Simulation summary

1. orthorhombic In2TeS (Fmmm): PET-MAD-S 1.6 (machine-learned potential) lowest optical phonon at the zone centre (negative if imaginary) -44.08 cm⁻¹
2. trigonal cadmium zinc sulfide CdZn2S3 (P3m1), (0001) in-plane biaxial strain of +1.6%: DFT-PBE hole mass (harmonic mean over directions) 0.458 m_e